We ran r2SCAN on r2SCAN+rVV10 geometries on an isolated slab with 6 metal-atom layers built from bulk P42/nmc HfO2 in the (101) orientation (indexed on a 3.6 × 3.6 × 5.2 Å cell, with 2 H2O taken up on each face, doped with 2 Y for Hf and 1 O vacancy per 45 Å² cell, dopants in the second cation layer at the face with the lower vacuum level before doping) (remark: not checked against measurements) and found that its solution energy relative to bixbyite Y2O3 and monoclinic HfO2 is -0.370 eV per Y.
When RhO(CH2CHCH2)(ads) → Rh(CH2CHCH2)(ads) + O(ads) on the Rh(100) surface is calculated with rev-vdW-DF2 (remark: this method missed its lab check), the forward activation barrier from the adsorbed reactant is 0.21 eV.
We ran HSE06 ΔSCF on r2SCAN geometries on Sc on Hf's site next to Sr on Hf's site in HfZrO4 (Pc) (polar orthorhombic phase, Hf and Zr in alternate (001) planes, charge -1, atom: Sr with 8 O at 2.34 to 2.92 Å, part of the defect) (remark: such values missed their lab check, which had only other elements) and found that its Sr 3d BE shift referenced to the strontium-on-hafnium defect with charge -2 is 1.19 eV.
We ran CCSD(T)//ωB97X-D3(BJ) on the gas-phase dissociative ionization e⁻ + GeH(NMe2)2 → GeH(NMe2) + NMe2⁺ (rearranged) + 2 e⁻ (remark: not checked against measurements) and found that its thermochemical threshold at 0 K is 7.02 eV.
When the gas-phase addition CrO2Cl2 + NH3 → Cr(NH2O)(OH)Cl2 is calculated with CCSD(T)//ωB97X-D3(BJ) (remark: not checked against measurements; part of the path wasn't followed, so the barrier may be higher; its basis overbinds saddles with such heavy atoms, so the barrier is probably too low), the enthalpy of the transition state at 298 K relative to the separated reactants for step 2 of 2 on the triplet pathway is 80.7 kJ mol⁻¹.
When intact adsorbed Hf(NMe2)4 on AlN(0001) slab with a mixed top termination of 75% Al–OH and 25% Al–H2O (coverage 1.00 × 10¹⁴ cm⁻²) is calculated with r2SCAN on r2SCAN+rVV10 geometries (remark: the slab has an unscreened polarization field; the surface is metastable, as it has a lower form; at best metastable, as a reacted form is lower), the adsorbate-induced vacuum level shift relative to the adsorbate-free surface is -0.14 eV.
When a Si-on-Hf antisite defect neighboring a Hf-site vacancy in zircon-type hafnium(IV) silicate (charge 0, spin 1, about C1 symmetry, nucleus: Si with 4 O at 1.60 to 1.70 Å, 4.42 Å from the atom with the most spin) is calculated with DD-PBE0 on HSE06 geometries (remark: the isotropic part lacks core polarization), the A_iso(²⁹Si) is 16.3 MHz and the anisotropic ²⁹Si hyperfine constant b (A∥ = a + 2b) is -0.54 MHz.
When the etch step *InCl + Cl2(g) → *InCl-Cl + Cl (on 1 P), where Cl is shared with In (Cl2 splitting its Cl-Cl bond; once the site has reacted with 1 Cl2) on clean InP(110) (surface area of 1.47 nm² per cell) is calculated with r2SCAN+rVV10 (remark: not checked against measurements; a barrierless path may exist; a higher saddle may lie on the way; a lower path may exist; the saddle covers only a later part of the step), the E_TS − E_IS is 0.55 eV and the ΔE_TS (relative to the separated reactants) is -2.42 eV.
We ran r2SCAN+rVV10 on rev-vdW-DF2 geometries on an ordered monolayer of the thiol C11H25NS (R-SH → RS* + ½ H2, R = 11-aminoundecyl) on (0001) face of bare cobalt (1-molecule cell, 4.76 molecules/nm²) (remark: this kind of calculation missed its lab check; such changes were mostly too negative) and found that its ΔΦ is -1.91 eV.
We ran r2SCAN molecular dynamics on one impact of a neutral 25 eV N atom on clean monoclinic HfO2(-111) surface (θ = 0° from the surface normal, impact parameter b = 0.80 Å (O, depth 1.2 Å) and 1.59 Å (Hf, depth 1.2 Å), T_slab = 0 K, depth = 0 at the topmost host atom, negative above) (remark: the total energy wasn't well conserved; one trajectory, not a mean) and found that its potential energy gained by the system at time 0.5 fs is -0.03 eV, its potential energy gained by the system at time 3.9 fs is -0.07 eV, its potential energy gained by the system at time 7.3 fs is -0.06 eV, its potential energy gained by the system at time 10.7 fs is 0.49 eV, its potential energy gained by the system at time 14.1 fs is 0.78 eV and its potential energy gained by the system at time 18.1 fs is 8.26 eV.
When the aqueous cleavage of the B-O bond of BF2-OSi(OH)3 (a cluster model of borosilicate glass) by HF with HCl (3 further explicit waters, etchant at 1 mol/L, its parts already together, associative path) is calculated with ωB97M-V/C-PCM//B3LYP-D4 (remark: this method missed its lab check; the change with temperature is unreliable; rough, as its top isn't a saddle), the log10 of the Eyring rate constant per bond (s⁻¹) at 80 °C and 1 M preassociated etchant is 5.0.
When Hf(HI)(NH)I3* → Hf(NH)I3* + HI* on Hf/N-terminated HfN(100) is calculated with r2SCAN+rVV10//rev-vdW-DF2 (remark: the same calculation in rev-vdW-DF2 missed its lab check; freeing the products takes more than this barrier; a reactant or product has no intact minimum), the forward activation barrier from the adsorbed reactant is 0.23 eV.